Calculated properties

crystal & space group & system & theory & remark & result \\
\hline
tetragonal Hf$_5$SnSi$_2$ & I4/mcm, #140 & - & PET-OMat-S (machine-learned potential) & - & lowest optical phonon frequency at Γ (imaginary shown as negative) 69.32 cm⁻¹ \\
La2AsSe & P4/mmm & - & BEEF-vdW & - & atomic volume 29 Å³/atom \\
tetragonal Hf$_5$ScRh$_4$ & P4/mmm, #123 & - & PET-OMat-S (machine-learned potential) & - & atomic volume 18 Å³/atom \\
orthorhombic Ru$_2$Ir$_3$Co & Amm2, #38 & - & SevenNet-0 (machine-learned potential) & - & enthalpy of formation 0.0 eV atom⁻¹ \\
orthorhombic HfCuPb & Pnma, #62 & - & DFT-LDA & - & near-Fermi-level density of states (DOS, window half-width ≈ 0.4 eV) 0.546 states/eV per atom \\
monoclinic SnGe$_2$SeTe$_2$ & Cm, #8 & - & HSE06@PBE & - & calculated energy gap 0.6 eV \\
GdZn2SiGe & P4/nmm & - & MACE-MPA-0 (machine-learned potential) & - & enthalpy of formation -0.4 eV atom⁻¹ \\
orthorhombic Cu$_4$ZnCdAl$_2$Te$_8$ & Amm2, #38 & +1% (001) biaxial strain & r2SCAN meta-GGA & - & cell parameter a 8.618 angstrom; lattice parameter b 8.603 angstrom; unit-cell parameter c 12.07 angstrom; volumetric mass density 5.593 g/cc; average nearest-neighbor distance ⟨d$_{NN}$⟩ 2.600 angstrom; shortest Cd nearest-neighbour distance 2.801 angstrom \\
triclinic C$_6$H$_6$N$_2$O$_2$Te & P$\bar{1}$, #2 & external pressure of 2 GPa & DSH & - & calculated energy gap 3.8 eV \\
cubic HfRuRhIn & P$\bar{4}$3m, #215 & -1.5% (111) biaxial strain & r2SCAN meta-GGA & - & atomic volume 16 Å³/atom \\
orthorhombic LaScAl$_2$O$_6$ & Imm2, #44 & +0.8% (001) biaxial strain & r2SCAN meta-GGA & - & average electron effective mass 1.62 m_e \\
tetragonal Cu$_6$AlGe & P4/mmm, #123 & - & HISS & - & atomic volume 12 Å³/atom \\
orthorhombic SO$_2$ & Aea2, #41 & - & evGW@r2SCAN & - & calculated direct band gap 8.866 eV \\
tetragonal MnCo$_3$Ni$_{12}$ & P4/mmm, #123 & - & PET-OMat-S (machine-learned potential) & without LO-TO splitting & highest Γ-point phonon frequency 282 cm⁻¹ \\
hexagonal V$_6$NiBi$_2$ & P$\bar{6}$2m, #189 & with the lattice vectors of Ti$_6$NiBi$_2$ & r2SCAN meta-GGA & doubtful & single-crystal elastic constant C13 41.59 GPa; single-crystal elastic constant C33 77.86 GPa; single-crystal elastic constant C44 40.42 GPa; largest atomic spin magnetic moment 2.123 Bohr magnetons; Hill-averaged Poisson ratio 0.294; longitudinal wave velocity of the polycrystalline aggregate 3.516 km/s \\
monoclinic Cu$_2$Si$_2$PBi$_3$ & C2, #5 & - & WC & - & near-Fermi-level density of states (DOS, window half-width ≈ 0.2 eV) 0.195 states/eV per atom \\